Simulation summary

formula & symmetry & system & method & vacuum work function [eV] & experiment \\
\hline
(105) Sc5As4S surface & Immm & - & r2SCAN meta-GGA & 3.79 & - \\
(11-26) Ge2Te3 surface & R-3m & - & r2SCAN meta-GGA & 4.93 & - \\
Cs2BaIr & Cmcm & (031) surface & r²SCAN+rVV10 & 2.06 & - \\
(211) Mo4RuSi3 surface & I4/mcm & - & r2SCAN meta-GGA & 4.69 & - \\
(211) NiSn2 surface & Fm-3m & no spin & r2SCAN meta-GGA & 4.47 & - \\
(11-22) AlB2-type scandium diboride surface & - & - & r2SCAN meta-GGA & 3.67 & ScB2 (P6/mmm): work function = 2.8 eV (Richardson value, stabilized emission, thermionic emission) \\
(012) ordered Zr0.25Ti0.75 surface & Pmmn & - & r2SCAN meta-GGA & 3.89 & - \\
(311) cubic Laves phase YCo2 surface & Fd-3m & - & r2SCAN meta-GGA & 3.32 & - \\
(111) CoNiSi4 surface & I4_1/amd & no spin & r2SCAN meta-GGA & 5.02 & - \\
(001) MnRuSn surface & Pnma & - & r2SCAN meta-GGA & 4.87 & - \\
zirconium tritelluride (ZrTe3) & Cmcm & (001) slab & r²SCAN+D4 & 5.11 & - \\
(0001) Y3NiRh2 surface & P-3m1 & no spin & r2SCAN meta-GGA & 3.04 & - \\